First-principles data

| Formula | Symmetry | Case | Method | Remark | Result |
|---|---|---|---|---|---|
| zincite (ZnO) | - | Cu$_\text{Zn}$–V$_\text{Zn}$ center, charge -2, spin 1/2, about Cs symmetry, nucleus: Cu with 4 O at 1.82 to 2.08 Å, part of the defect and with the most spin | HSE06 | not checked against measurements | C$_{Q}$(⁶³Cu) -94.0 MHz; electric field gradient asymmetry parameter 0.54 |
| α-quartz SiO2 | P3221 | Al on Si's site next to interstitial Cu, charge +1, spin 1/2, about C1 symmetry, nucleus: Cu with 3 O at 1.86 to 1.99 Å, part of the defect and with the most spin | DD-PBE0 on HSE06 geometries | not checked against measurements | C$_{Q}$(⁶³Cu) 86.5 MHz |
| rutile TiO$_{2}$ | No. 136 | point defect Cu$_\text{Ti}$, charge 0, spin 3/2, about C1 symmetry, nucleus: Cu with 6 O at 1.96 to 1.99 Å, part of the defect and with the most spin | DD-PBE0 on HSE06 geometries | not checked against measurements; a lower, rearranged state exists | C$_{Q}$(⁶³Cu) -13.5 MHz |
| α-Al$_{2}$O$_{3}$ | No. 167 | point defect Cu$_\text{i}$, charge +3, spin 1, about S6 symmetry, nucleus: Cu with 6 O at 1.92 Å, part of the defect and with the most spin | HSE06 | not checked against measurements | C$_{Q}$(⁶³Cu) -0.14 MHz |